- Sc5BSe4 (I4/m, tetragonal): r²SCAN R(450 nm) 29 %, R(550 nm) 30 %, R(633 nm) 31 %, R(650 nm) 32 %
- C10H10N4O2S2 (P-1, triclinic): r²SCAN+rVV10 formation energy -0.09 eV/atom
- FrK2CoO2 (I4/mmm): r²SCAN magnetic moment 0.00 Bohr magnetons per atom
- Ni4AlGe3 (Cm, monoclinic): r²SCAN ⟨q_Bader⟩(Ni) -0.54 e, ⟨q_Bader⟩(Al) 1.87 e, ⟨q_Bader⟩(Ge) 0.10 e
- Ba2OsO5(OH) (Cm, monoclinic): r²SCAN shifted to the HSE06 gap RI (long-wavelength limit) 2.18, ε_inf 4.73, real refractive index (589 nm) 2.27, birefringence Δn at long wavelengths 0.202, birefringence Δn at 589 nm 0.203, photon energy hν at the 1 per micron onset of direct absorption 1.53 eV
- Sr2CaSe3 (P-3m1, trigonal): r²SCAN+rVV10 single-crystal elastic constant C11 89.2 GPa, single-crystal elastic constant C12 24.7 GPa, single-crystal elastic constant C13 32.4 GPa, single-crystal elastic constant C33 82.6 GPa, single-crystal elastic constant C44 40.9 GPa, single-crystal elastic constant C14 11.1 GPa
- Sc4Rh3Au (Pmmm, orthorhombic): r²SCAN (remark: metallic, and in good metals electrons carry most of the heat) B/G ratio 3.52, longitudinal speed of sound 4.84 km s⁻¹, transverse acoustic velocity 2.20 km s⁻¹, mean sound velocity v_m 2.48 km s⁻¹, θ_Debye 285 K, minimum phonon thermal conductivity 0.77 W/mK
- MgRu2O8 (P1, triclinic): r²SCAN+rVV10 single-crystal elastic constant C45 -0.7 GPa, single-crystal elastic constant C46 -1.3 GPa, single-crystal elastic constant C56 -5.5 GPa
- RbNa2MoO4 (I-42m, tetragonal): r²SCAN+U electric field gradient V_zz at Rb -2.19 ×10²¹ V/m², asymmetry parameter of the electric field gradient at Rb 0.00, magnitude of the Rb quadrupole coupling constant 7.07 MHz, maximum rubidium nuclear quadrupole resonance (NQR) frequency 3.54 MHz, electric field gradient V_zz at Na 2.19 ×10²¹ V/m², asymmetry parameter of the electric field gradient at Na 0.00
- K2GeOS2 (C2/m, monoclinic): r²SCAN+rVV10 ⟨q_Bader⟩(K) 0.83 e, ⟨q_Bader⟩(Ge) 1.83 e, ⟨q_Bader⟩(O) -1.31 e, ⟨q_Bader⟩(S) -1.09 e
- La6SnS5 (C2/m): r²SCAN+rVV10 Sn 5p-band center vs. E_F (occupied states) -1.48 eV, 3p orbital population per S atom (occupied states) 4.5, S 3p-band center vs. E_F (occupied states) -4.48 eV
- alpha-Cs3Sb2Cl9 (P-3m1, trigonal): r²SCAN+rVV10 energy separation between the two highest valence bands 1.96 eV
- LaBr2F (R3m, rhombohedral): r²SCAN+rVV10 ⟨q_Bader⟩(La) 2.16 e, ⟨q_Bader⟩(Br) -0.67 e, ⟨q_Bader⟩(F) -0.82 e
- Na3Sc2PaS6 (C2/m, monoclinic): r²SCAN resistivity–mean free path product along the worst axis 600 ×10⁻¹⁶ Ω m²
- BaPt3P3 (Pm-3n, cubic): r²SCAN (remark: elastically unstable) single-crystal elastic constant C11 128 GPa, single-crystal elastic constant C12 113 GPa, single-crystal elastic constant C44 -23.2 GPa
- MgCr3(SO4)3(SeO4)3 (P1, triclinic): r²SCAN+U E_VBM − E_VBM(opposite spin) 0.62 eV, width of the fully spin-polarized energy window above the CBM 2.45 eV
- ScNbZn4 (F-43m, cubic): r²SCAN orbital-resolved DOS at E_F for Sc 3d (eV⁻¹ per Sc atom) 0.35, orbital-resolved DOS at E_F for Nb 4d (eV⁻¹ per Nb atom) 0.79, orbital-resolved DOS at E_F for Zn 3d (eV⁻¹ per Zn atom) 0.011
- MgNi4P2 (P42/mnm): r²SCAN 3d orbital population per Ni atom (occupied states) 8.9, Ni 3d-band center vs. E_F (occupied states) -2.39 eV, 3p orbital population per P atom (occupied states) 4.0, P 3p-band center vs. E_F (occupied states) -5.45 eV
- C7H5NOS (P-1, triclinic): r²SCAN+rVV10 ⟨q_Bader⟩(C) 0.16 e, ⟨q_Bader⟩(H) 0.17 e, ⟨q_Bader⟩(O) -1.25 e, ⟨q_Bader⟩(N) -1.39 e, ⟨q_Bader⟩(S) 0.64 e
- NaCo(SO4)F·2H2O (P2_1/m, monoclinic): r²SCAN+U electron effective mass m_n* (density of states) 42 m_0, conduction band effective density of states N_c at 300 K 6.7e+21 per cm³, energy difference from the first conduction band to the next with the same spin 0.00 eV, hole effective mass 29 m_0, m_dh* 19 m_0, N_V (300 K) 2e+21 per cm³
- La3Pt2Al9 (Immm, orthorhombic): r²SCAN unscreened Drude plasma frequency ħω_p 3.24 eV, minimum Drude plasma frequency over polarization directions 2.41 eV, position of the lowest plasmon resonance 14.19 eV, opaque-surface solar absorptance α_sol 43 %, visible light transmittance of a 10 nm film 19 %, width of the hyperbolic region 0.00 eV
- Sc2CuSi (Amm2, orthorhombic): r²SCAN CIELAB lightness L* 77, a* -1, CIELAB b* 10, chroma (C*_ab) 10
- Pd5AuBi2 (Pmma, orthorhombic): r²SCAN orbital-resolved DOS at E_F for Pd 4d (eV⁻¹ per Pd atom) 0.30, orbital-resolved DOS at E_F for Au 5d (eV⁻¹ per Au atom) 0.072, orbital-resolved DOS at E_F for Bi 6s (eV⁻¹ per Bi atom) 0.048, orbital-resolved DOS at E_F for Bi 6p (eV⁻¹ per Bi atom) 0.43
- Ba2Ag3AuSb4 (P-4m2, tetragonal): r²SCAN+rVV10 optical dielectric constant (real part, 633 nm) 8.8, imaginary dielectric function ε_2(633 nm) 10